Calculated properties

We ran GGA-PBEsol on 211 MAX phase AlCNb2 (remark: not checked against measurements) and found that its ρ₀λ product along a (constant mean free path approximation) is 10.0 ×10⁻¹⁶ Ω m², its resistivity–mean free path product for transport along c, constant-λ approximation is 36.9 ×10⁻¹⁶ Ω m² and its orientation-averaged ρ₀λ figure of merit in the constant-mean-free-path approximation is 13.2 ×10⁻¹⁶ Ω m².
When a Zn atom (neighbours O at 1.92, 1.95, 1.99 and 2.12 Å; nearest metal Ga at 2.87 Å; 2.28 Å from the defect) at an O vacancy holding one H (charge 0; as H on metal; the missing O was bonded to 4 Zn; nearest metals Zn at 1.5 Å, Zn at 2.3 Å, Zn at 2.9 Å, Zn at 3.1 Å and Zn at 3.2 Å) in amorphous 1:1:4 indium-gallium-zinc oxide is calculated with r²SCAN (remark: not checked against measurements; a learned potential made the glass; it may ionize in a larger cell; the isotropic part lacks core polarization; this form is never the stable one in HSE06), the ⁶⁷Zn isotropic hyperfine parameter A_iso is 15.3 MHz, the smallest-magnitude principal value of the ⁶⁷Zn hyperfine tensor is 13.3 MHz, the zinc-67 principal hyperfine parameter A of intermediate magnitude is 13.8 MHz and the principal ⁶⁷Zn HFCC (largest in magnitude) is 18.8 MHz.
We ran ωB97M-V/SMD//B3LYP-D4 with 12 explicit outer waters on Cu(C3H2O4)2(H2O)³⁻ (aq) (T-shaped, singlet, ligand bound by 2 carboxyl O; ligand, in any protonation state: malonate) and found that its total IAO charge of the explicit outer hydration shell is -0.84 e.
When the dissociation of adsorbed CFO into adsorbed CF and O on Cu(111) is calculated with rev-vdW-DF2 (remark: not checked against measurements), the reaction energy with each species adsorbed separately is 1.31 eV.
When Ge2Ni3Sr (P6_3/mmc, No. 194) (structure optimized with r2SCAN) is calculated with HSE, the ballistic conductance per unit area across the (0001) plane is 0.127 ×10¹⁵ S/m², the ballistic conductance per unit area across the (10-10) plane is 0.724 ×10¹⁵ S/m², the ballistic conductance per unit area across the (11-20) plane is 0.705 ×10¹⁵ S/m² and the ballistic conductance per unit area across the (10-11) plane is 0.704 ×10¹⁵ S/m².
When a short-circuited Re(0001)/ZrO2(001)/Re(0001) capacitor with a polar Pca2_1 film (8-cation-layer monodomain film, sharp interfaces, hcp Re electrodes strained to the film lattice, P referenced to cubic fluorite) is calculated with r2SCAN+rVV10 (remark: not checked against measurements; the electrode is strained by up to 6.0%), the normalized out-of-plane polarization P/P_bulk in the middle of the film is 114 %.
We ran ωB97M-V without VV10//ωB97X-D3(BJ) on gaseous NI2 (name: nitrogen diiodide) and found that its total dipole moment is 1.19 D.
We ran r2SCAN+rVV10 on an O vacancy near the interface of amorphous SiO2 on monolayer MoS2 (1.8 Å into the amorphous SiO2 from interface 1, at a site bonded to 2 Si) (remark: one site in one model; one charge is only metastable; not converged with the cell's size; the same calculation in HSE06 missed its lab check) and found that its energy separation from the monolayer MoS2 VBM up to the (+1/0) transition level is -0.51 eV.
When the conversion of adsorbed CH3CN and adsorbed oxygen into adsorbed CH2CN and adsorbed OH on W(110) is calculated with optB88-vdW//rev-vdW-DF2 (remark: the same calculation in rev-vdW-DF2 missed its lab check), the ΔE‡ from the separately adsorbed reactants is 1.95 eV.
When HN(CH3)2 on (131)-oriented C54 TiSi2 with a mixed Si/Ti terminating layer (crystal axes chosen so that a < b < c) is calculated with optB88-vdW//rev-vdW-DF2 (remark: the same calculation in rev-vdW-DF2 missed its lab check), the E_ad (negative = bound) is -1.75 eV and the formation energy taking CH4(g), NH3(g) and H2(g) as reference states is 0.13 eV.
When I in place of one Si atom in the top plane of the Co/Si-terminated CoSi2(110) surface (I relaxes off the site) is calculated with rev-vdW-DF2, the h_I above the clean-surface top atomic plane is 1.11 Å, the off-site displacement of I is 1.18 Å, the shortest I–Co distance is 2.63 Å, the shortest I–Si distance is 2.91 Å, the q_Bader(I) is -0.19 e and the maximum displacement of the host atoms is 0.25 Å.
We ran LAK on r2SCAN geometries on an O atom (bonded to 3 Zn; 3.12 Å from the defect) at an O vacancy (charge +2; the missing O was bonded to 1 Ga and 2 Zn; nearest metals Ga at 1.8 Å, Zn at 2.6 Å, Zn at 3.0 Å, Zn at 3.3 Å and Zn at 3.5 Å) in amorphous 1:3:6 indium-gallium-zinc oxide (remark: such values missed their lab check; a learned potential made the glass; includes a lasting rearrangement of the glass) and found that its ¹⁷O quadrupole coupling constant (C_Q) is 4.61 MHz.
We ran transition-state theory on RPBE//r2SCAN+rVV10 on the reaction GeH4(g) → GeH3* + H* (dissociative adsorption) at two neighbouring atoms of a step's edge (bare Si and bare Si) on otherwise H-passivated Si(001)-2×1 surface with non-rebonded SB steps (4.73 nm² surface cell) (remark: r2SCAN+rVV10 missed its lab check on barriers; a spin crossing wasn't calculated) and found that its log10 of the reaction rate per free site in s⁻¹ from the gas at 1 Torr and 400 °C is -0.3, its log10 of the reaction rate per free site in s⁻¹ from the gas at 1 Torr and 600 °C is 0.4, its log10 of the reaction rate per free site in s⁻¹ from the gas at 1 Torr and 800 °C is 0.9 and its log10 of the reaction rate per free site in s⁻¹ from the gas at 1 Torr and 1000 °C is 1.3.
When the first transition state in the aqueous cleavage of the Si-Si bond of Si(SiH3)(PH2)(OH)-SiH3 (a cluster model of silicon with phosphorus) by HF (3 further explicit waters, etchant at 1 mol/L, associative path; at this point: Si-F forms and 2 H transfers) is calculated with ωB97M-V/SMD//B3LYP-D4, the Wiberg bond order between the central Si and the leaving Si is 0.92, the charge of the central Si in Knizia's intrinsic atomic orbital scheme is 0.82 e, the IAO charge q(Si) of the leaving atom is 0.30 e and the Wiberg bond order of the Si–F bond being formed is 0.28.
When EtSH adsorbed on α-quartz SiO2(0001) with 9.7 geminal silanols per nm² (coverage 0.70 per nm², intact) is calculated with RPA+rSE@PBEsol//r2SCAN+rVV10 (remark: the same calculation in CCSD(T)-corrected RPA+rSE missed its lab check), the energy of adsorption, negative when adsorption is favorable is -0.37 eV.
When hafnium-site technetium in baddeleyite-type HfO2 (net magnetization 3 μB (q = 0), 2 μB (q = -1)) is calculated with HSE (remark: such values missed their lab check), the Franck–Condon relaxation energy in charge state 0 after a vertical transition from charge state -1 is 0.86 eV, the S (q = 0, from the q = -1 geometry) is 15, the effective phonon energy ħΩ in charge state 0, along the 0/-1 configuration coordinate is 49 meV, the Franck–Condon relaxation energy in charge state -1 after a vertical transition from charge state 0 is 0.85 eV, the S (q = -1, from the q = 0 geometry) is 15 and the effective phonon energy ħΩ in charge state -1, along the 0/-1 configuration coordinate is 47 meV.
We ran r2SCAN+rVV10//rev-vdW-DF2 on the dissociation of adsorbed CH3NHCH2 into adsorbed CH3NHCH and H on Rh(111) (remark: not checked against measurements; the slab's lower magnetic state isn't used) and found that its reaction energy with each species adsorbed separately is -0.22 eV.
When SiF* → F* + Si* on Ni-terminated δ-Ni2Si(100) (b < a < c setting) is calculated with harmonic transition-state theory on RPBE//rev-vdW-DF2, the base-10 logarithm of the forward reaction rate constant in s⁻¹ at 200 °C is -1.7, the base-10 logarithm of the forward reaction rate constant in s⁻¹ at 300 °C is 0.8 and the base-10 logarithm of the forward reaction rate constant in s⁻¹ at 400 °C is 2.5.
When TiI4 on Si-terminated TiSi(210) (b < c < a setting) is calculated with rev-vdW-DF2, the nearest surface Si distance from adsorbate Ti is 2.48 Å, the shortest adsorbate-surface Ti-Ti bond length is 3.12 Å, the nearest surface Ti distance from adsorbate I is 2.82 Å, the nearest surface Si distance from adsorbate I is 3.02 Å and the maximum Ti–I bond distance in the adsorbate is 3.00 Å.
We ran r2SCAN+rVV10 on the reaction O-[C6H11]* + Hf(NMe2)4 → O-Hf(NMe2)3* + [C6H11]NMe2 (Hf(NMe2)4 = tetrakis(dimethylamido)hafnium) at a full inhibitor layer of 3-hexyne (bound by hexyne + H* → C6H11*; 2.8 per nm²) on Cu2O(100) surface bearing 5.6 bridging OH groups per nm², representing the native oxide of copper (1.43 nm² supercell) (remark: not checked against measurements; a higher saddle may lie on the way; from a constrained structure, not a true saddle) and found that its transition-state energy referenced to the reactants at infinite separation is 2.21 eV and its activation barrier relative to the adsorbed state is 2.80 eV.
We ran rev-vdW-DF2 on Mo-doped Ir(111) (one substitutional Mo in the topmost layer) (remark: this method missed its lab check on pure metals) and found that its E_sub (Mo replacing Ir, solid Mo and Ir as references) is -0.85 eV and its seg. energy (ref. like site at depth 4.4 Å, negative favors this site) is 0.42 eV.
We ran HSE06 on r2SCAN geometries on an O atom (bonded to 1 In, 2 Ga and 1 Zn; to 1 In and 2 Ga without the defect; 3.43 Å from the defect) at interstitial H (charge +1; as a hydroxyl; nearest metals Zn at 2.5 Å, Zn at 2.7 Å, Ga at 2.8 Å, In at 2.8 Å and In at 2.9 Å) in amorphous 2:2:1 indium-gallium-zinc oxide (remark: such values missed their lab check; a learned potential made the glass) and found that its ¹⁷O quadrupole coupling constant (C_Q) is 3.69 MHz.
We ran HSE06 on r2SCAN geometries on a Ga atom (neighbours O at 1.81, 1.84, 1.85 and 1.87 Å; nearest metal Ga at 2.76 Å; 4.87 Å from the defect) at an O vacancy (charge +1; the missing O was bonded to 2 Ga; nearest metals Ga at 1.9 Å, Ga at 2.9 Å, Ga at 3.1 Å, Ga at 3.4 Å and Ga at 3.5 Å) in amorphous Ga2O3 (remark: not checked against measurements; a learned potential made the glass; this method's Ga and In couplings were 30 to 70% too small in two measured radicals; the isotropic part lacks core polarization; this form is never the stable one in HSE06) and found that its isotropic hyperfine parameter for ⁶⁹Ga is 21.3 MHz, its smallest-magnitude ⁶⁹Ga A-tensor principal value is 19.8 MHz, its principal ⁶⁹Ga hyperfine coupling constant of intermediate magnitude is 20.5 MHz and its ⁶⁹Ga hyperfine tensor eigenvalue of greatest magnitude is 23.6 MHz.
We ran transition-state theory on r2SCAN+rVV10 on MoO2Cl2 adsorbed on a full inhibitor layer of 1,3-dimethylimidazol-2-ylidene (bound by IMe → C5H7N2* + ½ H2; 3.4 per nm²), less one molecule per cell, on clean (100)-oriented TiN surface (1.78 nm² supercell) (remark: not checked against measurements; its electronic state is in doubt; with estimated vibrations) and found that its molecular desorption activation energy from the local Arrhenius slope at 400 °C is 4.70 eV, its base-10 logarithm of the Arrhenius A factor for non-dissociative desorption in s⁻¹ at 400 °C is 19.1, its common logarithm of k_des in s⁻¹ for the molecularly adsorbed species leaving intact at 250 °C is -26.2, its common logarithm of k_des in s⁻¹ for the molecularly adsorbed species leaving intact at 400 °C is -16.1 and its common logarithm of k_des in s⁻¹ for the molecularly adsorbed species leaving intact at 550 °C is -9.7.